- CaPdGa [P21/c]: GAM density of states within about 0.4 eV of the Fermi energy 0.443 states/eV per atom
- Be8HfTa3 [Fmmm]: HISS density of states within about 0.4 eV of the Fermi energy 0.249 states/eV per atom
- VW3Se7Te [P3m1]: rVV10 density of states within about 0.4 eV of the Fermi energy 0.182 states/eV per atom, spin polarization near the Fermi level -14.71 %, maximum atom-resolved spin moment 0.818 μ_B
- CuV3O8 [C2/m], under biaxial strain of +1% in the (010) plane: PBEsol density of states within about 0.4 eV of the Fermi energy 0.352 states/eV per atom, maximum atom-resolved spin moment 0.156 μ_B